DFT results

At the r²SCAN+D4 level, a neutral Zn-on-Ag antisite (site 4 of 4) in Ag9Zn2Ga (P4/mmm) (24-atom cell, from the pure elements) shows a formation energy E_f of -0.05 eV.
At the optB88-vdW level, intermetallic Y3Pd2 (P4/mbm, no. 127) shows a DOS within ~0.2 eV of E_F of 0.914 states/eV per atom.